* AlGa6P3As4 (Cm), Ti substituting for Ga (site 3 of 6), 1/18 substitution: AM05 net spin moment of the cell 1 μB, largest spin moment on one atom 0.835 μB
* MoNb2ZrN4 (P3m1), (11-20) face, 7.5 Å thin film: HSE06 hybrid DFT (remark: doubtful: it includes the strain energy of another functional's geometry) surface energy 2.20 J/m2
* GaFe8Sc3 (Cm), Co substituting for Fe (site 1 of 4), 1/24 substitution: r²SCAN+rVV10 density of states within about 0.4 eV of the Fermi level 0.696 states/eV per atom, spin polarisation near the Fermi level -35.89 %, net spin moment of the cell 47.19 μB, largest spin moment on one atom 2.567 μB
* CdCuCsSeS (C2/m): DFT-LDA (remark: doubtful: the cell and its end members may not have kept one structure) energy of mixing from CsCuCdSe2 and CsCuCdS2 in the Cmme structure 3.929 meV/atom
* AlCsTe2 (I4/mcm), (100) face, 9.0 Å thin film: DFT (PBEsol) surface energy 0.18 J/m2
* Cu5NiPt4, (100)-cut slab, thickness ≈ 13 Å, indices referred to the ordered cell: HSE06 hybrid DFT density of states within about 0.2 eV of the Fermi level 0.282 states/eV per atom, spin polarisation near the Fermi level -14.73 %, largest spin moment on one atom 1.410 μB
* RhGa3 (P42/mnm), (100) surface, 6.5 Å film: HSE06 hybrid DFT work function 4.34 eV
* ordered Cd0.125Zn0.875O (P3m1), neutral vacancy on the Zn sublattice (site 3 of 7), 48-atom supercell, referenced to the pure elements: DFT-LDA (remark: doubtful: it includes the strain energy of another functional's geometry) defect formation energy 6.46 eV
* AlGaYLa (F-43m), neutral La-on-Y antisite defect, calculated in a cell of 32 atoms: MS0 density of states within about 0.4 eV of the Fermi level 0.463 states/eV per atom
* Co6WTaTi8 (I4/mmm): MACE-MPA-0 (machine-learned potential) energy of formation -0.28 eV/atom
* GaCo4 (I4/m): r2SCAN meta-GGA density of states within about 0.4 eV of the Fermi level 0.728 states/eV per atom, spin polarisation near the Fermi level -58.40 %, largest spin moment on one atom 1.776 μB
* VMoWSe6, neutral vacancy on the Se sublattice (next to 1 V and 2 W) in a sheet, calculated in a cell of 27 atoms: r2SCAN meta-GGA net spin moment of the cell 2.999 μB, largest spin moment on one atom 1.454 μB
* NbTi, (110)-cut slab, thickness ≈ 10 Å, Al substituted for the outermost Nb: HSE06 hybrid DFT computed band gap 0.00 eV
* Mo2WVSi8 (Cmm2): PET-OMat-S (machine-learned potential) volume 13.4 Å³/atom
* vanadium(IV) oxide(R), (100) face, 6.8 Å thin film: DFT (PBEsol) computed band gap 0.00 eV; vs experiment: bulk VO2 (phase not stated): band gap 0.6 eV (approximate value)
* Zn6MgS7 (R3m), Cl substituting for S (site 7 of 7), 1/21 substitution: DFT-LDA computed widest gap near the Fermi level 1.914 eV, computed gap between filled and empty levels 0.000 eV
* Ga5CoRh4 (P4/mmm), (110) face, 4.2 Å thin film: r2SCAN meta-GGA (remark: doubtful) work function 4.82 eV
* CsMg4Bi3 (P4/mmm): HISS computed widest gap near the Fermi level 1.328 eV, computed gap between filled and empty levels 1.328 eV
* AlRh2Sc3 (P4/mmm), (110) face, 9.1 Å thin film: MACE-MPA-0 (machine-learned potential) surface energy 1.33 J/m2
* MoRh4Pt4 (I4/mmm), (100) surface, 12.2 Å film: MACE-MPA-0 (machine-learned potential) surface energy 2.24 J/m2
* rock-salt caesium fluoride: DFT-LDA static permittivity 8.2; vs experiment: static permittivity 8.108 (300 K)
* ordered Cd0.6Zn0.4Se0.2Te0.8 (Imm2): HISS computed smallest direct gap 1.890 eV
* ordered KTa0.5Nb0.5O3 (Cm), Mo substituting for Ta, 1/4 substitution: DD-RSH-CAM computed gap between filled and empty levels 0.000 eV, net spin moment of the cell 1 μB, largest spin moment on one atom 0.478 μB
* Ta2Pt3S2Se8 (P-1), Sb substituting for Ta, 1 in 4: HSE06+D3(BJ) density of states within about 0.4 eV of the Fermi level 0.104 states/eV per atom